Simulation summary

Q: What does RPBE//rev-vdW-DF2 give for AlH3(N(CH3)3) adsorbed on Al/Ni-terminated NiAl(110) (remark: the same calculation in rev-vdW-DF2 missed its lab check)?
A: The E_ads (negative if bound) is -1.05 eV and the E_form using solid Al and CH4, NH3 and H2 gases as references is 2.32 eV.

Q: What does optB88-vdW//rev-vdW-DF2 give for SiCl2 adsorbed on Si-terminated CoSi2(111) precovered with 16.1 Si per nm² (1.12 nm² cell) (remark: the same calculation in rev-vdW-DF2 missed its lab check on clean surfaces)?
A: The E_ads (negative if bound) is -1.69 eV and the adsorption energy relative to that on the clean surface (positive = destabilized) is 0.49 eV.

Task: estimate the r²SCAN+rVV10 result for PH3 adsorbate on non-crystalline InGaZnO4 with an areal density of 6.9 OH groups per nm² (molecular adsorption, coverage 0.86 nm⁻²) (remark: not checked against measurements; one small patch, and a learned potential made the glass; the surface is metastable, as it has a lower form).
Answer: adsorption energy E_ads (negative = exothermic) -0.50 eV

Q: What does r²SCAN+rVV10 give for Ta(NMe2)5 adsorbed on Ru(0001), with a quarter layer of O in hcp hollows (2×2) (molecular adsorption, coverage 0.99 nm⁻²) (remark: not checked against measurements)?
A: The adsorption energy E_ads (negative = exothermic) is -2.07 eV.

Task: estimate the HSE06-D3//r²SCAN+rVV10 result for clean monoclinic HfO2(001) substrate after HfCl4 adsorption (molecular adsorption, coverage 0.95 nm⁻²) (remark: not checked against measurements; partly dissociated, with a bond stretched by over 18%; the surface is metastable, as it has a lower form; a bond of the surface opens).
Answer: adsorption energy E_ads (negative = exothermic) -4.66 eV

Q: What does r²SCAN+rVV10//rev-vdW-DF2 give for surface-bound MoOCl on silicon-terminated tetragonal MoSi2(112) (remark: the same calculation in rev-vdW-DF2 missed its lab check)?
A: The E_ads (negative if bound) is -5.76 eV and the E_form using solid Mo and HCl, H2O and H2 gases as references is -2.49 eV.

Task: estimate the RPBE-D3//r²SCAN+rVV10 result for SiMe4 adsorbed on Si(100)-(2×1), with one H on each dimer atom (coverage 0.85 per nm², intact) (remark: not checked against measurements).
Answer: adsorption energy E_ads (negative = exothermic) -0.30 eV

Q: What does rev-vdW-DF2//r²SCAN+rVV10 give for MeSH adsorbed on bare monoclinic WO3(001) (molecular adsorption, coverage 0.92 nm⁻²) (remark: not checked against measurements)?
A: The adsorption energy E_ads (negative = exothermic) is -0.93 eV.

Q: What does RPBE-D3//r²SCAN+rVV10 give for XeF2 adsorbate on a hydroxylated monoclinic ZrO2(-111) surface with a bridging OH coverage of 4.5 per nm² (molecular adsorption, coverage 0.75 nm⁻²) (remark: not checked against measurements; at best metastable, as a reacted form is lower in r2SCAN+rVV10)?
A: The adsorption energy E_ads (negative = exothermic) is -0.51 eV.

Q: What does r²SCAN+rVV10 give for Si2H6 on TiN(111) terminated by a complete O layer in the following N positions, with H on one third of the O (molecular adsorption, coverage 1.08 nm⁻²) (remark: not checked against measurements; an idealized termination)?
A: The adsorption energy E_ads (negative = exothermic) is -0.42 eV.

Q: What does CCSD(T)-corrected RPA+rSE//r²SCAN+rVV10 give for EtSH adsorbed on amorphous SiO2 with 4.1 OH per nm² (coverage 0.69 per nm², intact) (remark: this method missed its lab check; one small patch, and a learned potential made the glass; the surface is metastable, as it has a lower form)?
A: The adsorption energy E_ads (negative = exothermic) is -0.64 eV.

Q: What does rev-vdW-DF2 give for Zn(Me-amd)(C2H5) adsorbed on Ni(111) (Me-amd: N,N'-dimethylacetamidinate) (remark: this method missed its lab check; some starts fell apart, so it may be short-lived)?
A: The E_ads (negative if bound) is -2.53 eV and the E_form using solid Zn and CH4, NH3 and H2 gases as references is 4.12 eV.

Q: What does HSE06-D3//r²SCAN+rVV10 give for HNMe2 adsorbed on Ge(100)-(2×1), with one OH and one H on each dimer, and every OH on the same side of the row (coverage 0.78 per nm², intact) (remark: not checked against measurements)?
A: The adsorption energy E_ads (negative = exothermic) is -0.81 eV.

Task: estimate the r²SCAN+rVV10 result for Sn(NMe2)4 adsorbed on bare MgO(100) (molecular adsorption, coverage 0.71 nm⁻²) (remark: not checked against measurements).
Answer: adsorption energy E_ads (negative = exothermic) -1.83 eV

Q: What does RPBE-D3//r²SCAN+rVV10 give for AlMe2Cl adsorbed on hydroxylated α-Al2O3(0001), with 5.1 terminal OH and 5.1 bridging OH per nm² (molecular adsorption, coverage 0.73 nm⁻²) (remark: not checked against measurements; counts from the monomer, though the vapour can be largely dimers)?
A: The adsorption energy E_ads (negative = exothermic) is -1.57 eV.

Q: What does rev-vdW-DF2 give for SiHBr3(ads) on Mo3Si(110) with Si termination (remark: this method missed its lab check; some starts fell apart, so it may be short-lived)?
A: The E_ads (negative if bound) is -0.61 eV and the reaction energy to form it from the gases HBr, SiH4 and H2 is -2.90 eV.

Task: estimate the optB88-vdW//rev-vdW-DF2 result for c-CH2CH2CH2CH2CH2/Mo(111) (remark: the same calculation in rev-vdW-DF2 missed its lab check).
Answer: E_ads (negative if bound) -0.61 eV and formation energy (reference species: CH4(g), H2(g)) 2.87 eV

Q: What does RPBE//rev-vdW-DF2 give for a CH3NCH2 surface species on NiSi(010) with Ni and Si in the outermost layer (axis lengths b < a < c) (remark: the same calculation in rev-vdW-DF2 missed its lab check)?
A: The E_ads (negative if bound) is -1.50 eV and the reaction energy to form it from the gases CH4, NH3 and H2 is 1.82 eV.

Q: What does optB88-vdW//rev-vdW-DF2 give for surface-bound WCl6 on silicon-terminated tetragonal WSi2(112) (remark: the same calculation in rev-vdW-DF2 missed its lab check; some starts fell apart, so it may be short-lived)?
A: The E_ads (negative if bound) is -2.41 eV and the formation energy with W(s), HCl(g) and H2(g) as reference states is -4.10 eV.

Task: estimate the rev-vdW-DF2 result for NiCp(NO) adsorbed on Ni-terminated δ-Ni2Si(100) (axes b < a < c) (remark: this method missed its lab check).
Answer: E_ads (negative if bound) -2.93 eV and E_form (ref. Ni(s), CH4(g), NH3(g), H2O(g), H2(g)) 6.25 eV

Task: estimate the rev-vdW-DF2 result for SiF3CH3 on the (110) surface of tungsten (remark: this method missed its lab check).
Answer: E_ads (negative if bound) -0.30 eV and formation energy with CH4(g), SiH4(g), HF(g) and H2(g) as reference species -4.17 eV

Task: estimate the HSE06-D3//r²SCAN+rVV10 result for PH3 adsorbed on a free monolayer of MoS2 (coverage 0.72 per nm², intact) (remark: not checked against measurements).
Answer: adsorption energy E_ads (negative = exothermic) -0.29 eV

Task: estimate the rev-vdW-DF2 result for Al(CH3)3 adsorbed on Al/Co-terminated CoAl(110) (remark: this method missed its lab check; some starts fell apart, so it may be short-lived).
Answer: E_ads (negative if bound) -1.33 eV and formation energy with Al(s), CH4(g) and H2(g) as reference states 0.68 eV

Q: What does rev-vdW-DF2 give for AlH3(N(CH3)3) adsorbed on Al-terminated θ-CuAl2(001) precovered with 2.2 acac per nm² (1.83 nm² cell, acac: acetylacetonate) (remark: this method missed its lab check on clean surfaces; the surface itself rearranges; the layer rearranges into a higher form than its reference, and a lower one may exist; the layer has a lower arrangement that the search missed)?
A: The E_ads (negative if bound) is -1.36 eV.